otherwise H-saturated Si(110), reaction Si3H8(g) → Si2H5* + SiH3* (dissociative adsorption) at two top atoms that surface each other across a trough (bare Si and bare Si), 1.25 nm² supercell by HSE06-D3(BJ)//r2SCAN+rVV10 (remark: not checked against measurements) -> adsorption energy prior to reaction, negative for binding -0.62 eV, reaction energy relative to the separated reactants -2.82 eV
OH-terminated α-cristobalite SiO2(101), 4.9 single SiOH/nm², reaction O-AlMe(OiPr)* + O → O-Al(OiPr)(CH2)* + OH (hydrogen abstraction by a radical; following O-H* + AlMe2(OiPr) → O-AlMe(OiPr)* + CH4; the grafted Al is bonded to one O and one OH of the surface), 1.63 nm² supercell by ωB97M-V//r2SCAN+rVV10 (remark: not checked against measurements) -> adsorption energy prior to reaction, negative for binding -0.02 eV, reaction energy ΔE, separated reactants → separated products -0.02 eV, energy change from separated reactants to products still adsorbed on the surface -0.18 eV, energy needed to release the adsorbed product into the gas phase 0.16 eV